Computed values

DFT (r2SCAN) run on rhombohedral LaAlO3 in R-3c, N on O's site next to a vacancy of La, charge +1, C1 symmetry, further mode above the host's phonon bands: the highest of 3, largest on an O with 2 Al and 3 La as neighbours finished: mode frequency (harmonic) = 825 cm-1
DFT (PBEsol) run on Sc1 Si1 in Cmcm, chemical (antisite) disorder, long-range order parameter 0.75, where 1 is ordered and 0 random (remark: the lattice partly rebuilt itself on relaxing; a cell changed shape, which a film might not allow; not fully relaxed) finished: root mean square deviation (RMSD) of atomic positions from the lattice sites = 0.60 angstrom, largest eigenvalue of the strain tensor relative to the volume-matched perfect crystal, in any cell, accurate to within 2 points = 5.2 %
r²SCAN+rVV10 run on bare Mo(110) surface, band of the antisymmetric deformation of CH3 bonded to Mo and Si (the higher in wavenumber of 2 such; 2 modes per cell) at the reacting site after the step SiHMe3 → SiMe3* + H*, 1.1 nm² cell (remark: such values missed their lab check in r2SCAN+rVV10; the product may have lower forms) finished: minimum harmonic wavenumber among the band's modes = 1449 cm-1, harmonic wavenumber of the highest mode in the band = 1456 cm-1
harmonic transition-state theory on rev-vdW-DF2 run on CH3CHCH2NCH3* → CH3CHCHNCH3* + H* step on a θ-CuAl2(101) slab with mixed Al/Cu termination (remark: this method missed its lab check on barriers) finished: log10 of the reverse rate constant in s⁻¹ at 300 °C, per site at unit coverages = 4.4
HSE06 on r²SCAN geometries run on Ge in Fd-3m, Cl_i at the 90° Shockley partial, Burgers vector 1/6⟨112⟩, line along ⟨110⟩, glide plane (111), core structure: glide set, with the single-period reconstruction, one defect per 16.1 Å of line (remark: not checked against measurements; an electronic state is unsure) finished: ground-state charge of the core-segregated defect with EF at the middle of the band gap = -1 e, lowest-formation-energy charge state in the bulk crystal, EF at midgap = 1 e, +1/-1 charge-state transition energy at the dislocation core, referenced to the bulk valence band edge = 0.21 eV
rev-vdW-DF2//r²SCAN+rVV10 run on initially clean Nb(110) after adsorption of 6.5 O atoms per nm², reaction 1/2 O2(g) → O(surface), 0.92 nm² cell (remark: r2SCAN+rVV10 missed its lab check) finished: average reaction energy from zero to this coverage = -4.92 eV, interval-averaged reaction energy (coverage from 4.3/nm² to the current coverage) = -4.82 eV
HSE06-D3(BJ)//r²SCAN+rVV10 run on Si0.5Ge0.5(100)-(2×1), with one Cl on each dimer atom, etch step (*Ge)SiCl3 + Cl(g) → *Ge• + SiCl4(g) (Cl• breaking the last Si-Ge back bond, from the Si side; once the site has reacted with 2 Cl2), at a site where one Si atom starts bonded to Cl at 2.07, Cl at 2.07, Cl at 2.09, Cl at 2.68, Ge at 2.55 Å, 1.22 nm² cell (remark: this method missed its lab check on barriers; includes the strain of a crowded layer; one random arrangement of the alloy; semilocal DFT tends to lower or remove radicals' barriers; without the halogen atom's spin-orbit coupling) finished: TS energy relative to separated reactants = 0.24 eV
DFT (r2SCAN) run on amorphous ternary oxide containing indium and zinc in a mole ratio of 1 to 5, Zn atom (bonded to 3 O; to 4 O without the defect; 3.09 Å from the defect) at interstitial H (charge -1; as H on metal; nearest metals Zn at 1.6 Å, Zn at 1.9 Å, Zn at 2.1 Å, Zn at 3.0 Å and Zn at 3.1 Å) (remark: not checked against measurements; a learned potential made the glass; usually not the lowest form at this charge; without the cell's charged background, about 0.2 eV higher per unit of positive charge; with the core hole its sign may differ) finished: Zn 1s binding energy shift in the initial-state approximation, relative to the Zn mean in the pristine film = 0.68 eV, initial-state Zn 1s core-level shift (CLS) from the same atom's binding energy in the pristine structure = 0.64 eV
r²SCAN+rVV10 run on (101) surface of α-cristobalite SiO2 with 4.9 Q³ silanols/nm², band of the symmetric In-O stretch of OH bonded to In (mixed with the bend of OH bonded to In and Si; one mode per cell) at the reacting site before the step In-O-H* + HfCl4 → In-O-HfCl3* + HCl (earlier: InMe3 binds at O-H and loses Me as CH4, then H2O replaces the grafted group's Me with OH, releasing CH4 (twice)), 1.6 nm² cell (remark: not checked against measurements; less sure, as it couples to atoms that were held) finished: IR intensity per cell from the dynamic dipole normal to the surface = 0.5 km/mol
rev-vdW-DF2 run on bare Ru(0001) surface, band of the skeletal bend at CH2 bonded to C and two Ru (mixed with the symmetric Ru-C stretch of CH2 bonded to C and two Ru; one mode per cell) at the reacting site after the step Et* → CH2=CH2* + H* (earlier: Et is adsorbed alone), 1.0 nm² cell (remark: not checked against measurements; the product may have lower forms) finished: IR intensity per cell from the dynamic dipole normal to the surface = 0.0 km/mol
r²SCAN+rVV10 run on monoclinic HfO2(001) surface after amination, with 3.8 bridging NH2 per nm² and 3.8 bridging OH per nm², band of the N-H stretch of NH bonded to three Hf (one mode per cell) at the reacting site after the step N-H* + HfCl4 → N-HfCl3* + HCl, 1.1 nm² cell (remark: not checked against measurements; the product may have lower forms) finished: IR intensity per cell from the dynamic dipole normal to the surface = 0.1 km/mol
DFT (r2SCAN) run on amorphous In-Zn oxide (In:Zn = 1:3), O atom (bonded to 3 In and 1 Zn; 3.02 Å from the defect) at interstitial H (charge -1; as H on metal; nearest metals Zn at 1.7 Å, In at 1.9 Å, Zn at 2.2 Å, In at 2.5 Å and Zn at 2.9 Å) (remark: such values missed their lab check; a learned potential made the glass; usually not the lowest form at this charge) finished: ¹⁷O C_Q = 2.86 MHz, asymmetry parameter η of the electric field gradient tensor = 0.82
HISS run on alpha-Al2O3 in R-3c, Re on Al's site, net spin 1 μB at charge +3 and 2 μB at charge +2 (remark: this method missed its lab check) finished: transition level ε(+3/+2) measured from the VBM = 1.47 eV, transition level ε(+3/+2) measured down from the CBM = 7.97 eV
rev-vdW-DF2 run on the reaction chd* → cyclo[CH2CHCHCHCHCH]* + H* on Rh(111) precovered with 3.0 CH2CHCH2 per nm², 1.01 nm² cell, chd: 1,3-cyclohexadiene (remark: this method missed its lab check on clean surfaces' barriers; the layer rearranges into a higher form than its reference, and a lower one may exist; the barrier may be too high, as the path starts above the reactants' lowest state) finished: activation energy from the adsorbed reactant = 0.33 eV
r²SCAN on HSE06 geometries run on hexagonal La2O3 in P-3m1, Hf on La's site next to Zr on La's site, charge +1, spin 1/2, about Cs symmetry, nucleus: O with 1 Zr at 2.05 Å and 3 La at 2.44 to 2.80 Å, part of the defect, 2.05 Å from the atom with the most spin (remark: this charge is never the stable one; in a test radical the isotropic part was over 25% off the all-electron value) finished: ¹⁷O isotropic hyperfine coupling constant = -10.6 MHz, ¹⁷O anisotropic hfi parameter (A∥ − a)/2 = -1.55 MHz
DFT (r2SCAN) run on amorphous In-Ga-Zn oxide (In:Ga:Zn = 1:2:1), O atom (bonded to 1 In and 2 Ga; 3.07 Å from the defect) at interstitial H (charge +1; as a hydroxyl; nearest metals Ga at 2.5 Å, Zn at 2.5 Å, Zn at 2.6 Å, In at 2.8 Å and Ga at 3.0 Å) (remark: such values missed their lab check; a learned potential made the glass) finished: ¹⁷O C_Q = 6.88 MHz, asymmetry parameter η of the electric field gradient tensor = 0.04